Simulation summary

[DFT (LDA)] hexagonal BiTi₄N₂S (space group P6̄m2), Zr_Ti (site 1 of 2), site fraction 1/16: N(E) within ~0.4 eV of E_F = 0.526 states/eV per atom
[r²SCAN+SOC] trigonal barium scandium zirconium oxide (Ba₃ScZr₂O₉) (space group P3̄m1): N(E) within ~0.4 eV of E_F = 0.602 states/eV per atom